Computed values

crystal & system & method & remark & result \\
\hline
wurtzite BeO containing 25 at.% zinc relative to total cations & zero stress, one Be36Zn12O48 special quasirandom structure (SQS) & PBEsol & not checked against measurements & static k value perpendicular to the c-axis at fixed strain 8.00; static dielectric constant parallel to c at constant strain, ε_∥^S 8.90; ordinary component of the high-frequency dielectric tensor, E ⊥ c 3.47; high-frequency relative permittivity ε_∞ along c 3.56 \\
Na/Al co-substituted wurtzite ZnO with cation-site fractions of 25% Na and 25% Al & zero stress, one Zn24Na12Al12O48 special quasirandom structure (SQS) & LDA & not checked against measurements & static k value perpendicular to the c-axis at fixed strain 8.49; static dielectric constant parallel to c at constant strain, ε_∥^S 8.97 \\